freestanding (001)-oriented HfO₂ thin film 12 cation layers thick, cut from the ferroelectric orthorhombic Pca2_1 phase, polar axis along c, clean surfaces, labeled by the as-cut polarization by PBEsol on r2SCAN+rVV10 geometries (remark: not checked against measurements; the film left that phase as it relaxed, and what it became depends on the search; the phase may yet survive in DFT; a lower form may have been missed) => slab energy in excess of the bulk crystal divided by the total area of both surfaces 1.666 J m-2, energy above the bulk monoclinic (P21/c) polymorph 287.1 meV per cation, E_vac(P+ face) − E_vac(P− face) 0.01 eV
freestanding (001)-oriented ZrO₂ thin film 6 cation layers thick, cut from the ferroelectric orthorhombic Pca2_1 phase, bulk P ∥ c, 1 HF/face taken up in a 27 Å² cell, P+ and P− faces as cut by HSE06 on r2SCAN+rVV10 geometries (remark: not checked against measurements; the film left that phase as it relaxed, and what it became depends on the search) => surface excess energy per unit area relative to the parent crystal and gaseous HF at 0 K, averaged over both sides -0.025 J m-2, E_form from bulk monoclinic P21/c and free molecular HF at 0 K 55.8 meV per cation
freestanding (001)-oriented Hf₀.₅Zr₀.₅O₂ thin film 6 cation layers thick, cut from the ferroelectric orthorhombic Pca2_1 phase, slab with 1 H₂O taken up per side in a 26 Å² cell, c as the polar axis, Hf planes alternating with Zr planes, positive/negative faces defined as cut by one-shot HSE06 on r2SCAN+rVV10 orbitals and geometries (remark: not checked against measurements; the film left that phase as it relaxed, and what it became depends on the search) => surface excess energy per unit area relative to the parent crystal and gaseous H₂O at 0 K, averaged over both sides 0.464 J m-2, E_form from bulk monoclinic P21/c and free molecular H₂O at 0 K 194.4 meV per cation